Computed values

| crystal | symmetry | system | method | remark | result |
|---|---|---|---|---|---|
| LaCu2 | P6/mmm, no. 191 | (10-11) top surface, current along [-12-10], single crystal with fully diffuse surfaces | r2SCAN + a Boltzmann size-effect model | not checked against measurements; its bulk resistivity comes from a calculation that missed its lab check | ρ_film (5 nm, 295 K) 24.8 uOhm cm; ρ_film (10 nm, 295 K) 20.6 uOhm cm; ρ_film (20 nm, 295 K) 18.5 uOhm cm |
| Al3Ir | P63/mmc | averaged over orientations, single crystal with fully diffuse surfaces | r2SCAN + SOC + a Boltzmann size-effect model | not checked against measurements; its bulk resistivity comes from a calculation that missed its lab check; the lattice has imaginary phonons at 295 K in one or more functionals | ρ_film (5 nm, 295 K) 69.8 uOhm cm; ρ_film (10 nm, 295 K) 52.1 uOhm cm; ρ_film (20 nm, 295 K) 41.7 uOhm cm; ρ_film (50 nm, 295 K) 34.8 uOhm cm |
| hexagonal ReB2 | - | (0001) top surface, current in that plane and perpendicular to [11-20], single crystal with fully diffuse surfaces | r2SCAN + a Boltzmann size-effect model | not checked against measurements; its bulk resistivity comes from a calculation that missed its lab check | ρ_film (5 nm, 295 K) 22.1 uOhm cm; ρ_film (10 nm, 295 K) 18.1 uOhm cm; ρ_film (20 nm, 295 K) 15.6 uOhm cm |
| Nb2B3 | Cmcm, no. 63 | (111) top surface, current in that plane and perpendicular to [10-1], single crystal with fully diffuse surfaces | r2SCAN + a Boltzmann size-effect model | not checked against measurements; its bulk resistivity comes from a calculation that missed its lab check | ρ_film (5 nm, 295 K) 30.8 uOhm cm; ρ_film (10 nm, 295 K) 23.8 uOhm cm; ρ_film (20 nm, 295 K) 20.0 uOhm cm |